First-principles data

BaRh2Ge2 (Fddd) / DFT (r2SCAN) / d_NN(Rh–Ge): 2.42 angstrom / d_NN(Ba–Ge): 3.45 angstrom
KCrW2O8 (P-3m1) / r²SCAN+U / 2p orbital population per O atom (occupied states): 4.9 / mean energy of the filled oxygen 2p states measured from the valence band edge: -2.89 eV
La6Ir3Sn (P21/m) / DFT (r2SCAN) / ω_p: 1.64 eV / Fermi velocity v_F (rms): 2.10 ×10⁵ m/s / interconnect figure of merit ρλ: 42.1 ×10⁻¹⁶ Ω m² / ω_p,min: 1.37 eV / ω_p,max: 1.79 eV / ρ_0λ along the best axis: 36.5 ×10⁻¹⁶ Ω m²
As2AuCa2Cu (P-6m2) / DFT (r2SCAN) / real relative permittivity (n² − k²) at 633 nm: 25 / imaginary part of the dielectric function at 633 nm: 14
titanium nitride fluoride (Pmmn) / r²SCAN+rVV10 shifted to the HSE06 gap / static index of refraction (electronic only): 2.66 / clamped-ion dielectric permittivity ε(∞): 7.09 / n(589 nm): 2.85 / long-wavelength refractive-index anisotropy: 0.917 / optical birefringence at 589 nm: 1.362 / threshold energy for direct absorption of 1 per micrometer: 1.71 eV
CoIrLa8Rh2 (P2/m) / DFT (r2SCAN) / resistivity–mean free path product along the worst axis: 27.1 ×10⁻¹⁶ Ω m²
In3Mg8 (C2/m) / DFT (r2SCAN) / mean Bader atomic volume of magnesium: 10.9 Å3 / mean Bader atomic volume of indium: 53.1 Å3
GeLa2Si2 (Cmcm) / hybrid DFT (HSE06) / largest sphere-integrated La moment magnitude: 0.12 μ_B
K6O7Si2 (P21/c) / DFT (r2SCAN) / electron DOS effective mass: 0.49 m_0 / electron effective density of states (Nc) at 300 K: 8.6e+18 cm^-3 / E_CB2 − E_CB1: 1.54 eV / valence-band hole effective mass: 12 m_0 / density of states effective mass of holes: 13 m_0 / effective valence band density of states (300 K): 1.1e+21 cm^-3
Tm2AlSi2 (Immm) / DFT (r2SCAN) / shortest Si–Si bond length: 2.38 angstrom / d_NN(Al–Si): 2.59 angstrom / d_NN(Tm–Si): 2.95 angstrom
BaCe2N4Zn (Cmcm) / DFT (r2SCAN) / hole mass along the a-axis: 1.0 m_0 / m_h* (∥ b): 1.8 m_0 / c-axis hole mass m_h,c: 5.2 m_0
uranium oxytelluride (P4/nmm) / DFT (r2SCAN) / mean Bader atomic volume of uranium: 18.6 Å3 / mean Bader atomic volume of oxygen: 11.3 Å3 / mean Bader atomic volume of tellurium: 32.2 Å3
CaGe2N4Yb (I-4) / DFT (r2SCAN) / calculated VBM–CBM gap: 0.28 eV
MnNi2Ir (I-4m2) / DFT (r2SCAN) / interband contribution to ε_2 at 0.5 eV: 153 / interband contribution to ε_2 at 0.75 eV: 94 / interband contribution to ε_2 at 1 eV: 59 / interband contribution to ε_2 at 1.25 eV: 44 / interband contribution to ε_2 at 1.5 eV: 34 / interband contribution to ε_2 at 2 eV: 37
ordered Hg0.5Zn0.5S (Cm) / DFT (r2SCAN) / splitting of the top two valence bands: 0.02 eV
Cu2O12S3 (R-3) / DFT (r2SCAN) / average Bader charge of Cu: 1.59 e / average Bader charge of S: 4.10 e / average Bader charge of O: -1.29 e